Calculated properties

Task: estimate the SevenNet-0 (machine-learned potential) result for a neutral missing sulfur atom (site 1 of 3) in Pb8 S5 Se3 [P1̄] (32-atom supercell, referenced to the pure elements).
Answer: formation energy 1.3 eV

Q: What does GGA-PBEsol give for Zn substituting for Mg in MgLaYAg [P4mm] (1 in 8)?
A: The substitution energy E_sub is -0.4 eV.

Task: estimate the HSE result for Nb4 Ta5 Zr1 (110) [P4/mmm] (9.3 Å thick film).
Answer: computed electronic band gap 0.0 eV

Task: estimate the HSEsol result for In4 Pd2 Sc3 [P6̄].
Answer: DOS within ~0.4 eV of EF 0.285 states/eV per atom